Within DD-PBE0 on HSE06 geometries, Al on Si's site next to C on Si's site in beta-Si3N4 in P63/m (charge 0, spin 1/2, about C1 symmetry, nucleus: N with 3 Si at 1.74 to 1.75 Å, 2.82 Å from the atom with the most spin) is found to have an a_iso(¹⁴N) of 5.00 MHz, a ¹⁴N anisotropic hyperfine constant b (A∥ = a + 2b) of 3.04 MHz, a ¹⁴N nuclear quadrupole coupling constant of -2.02 MHz and a ∫(ρ↑ − ρ↓) dV over the atom's Voronoi cell of 0.051 electrons.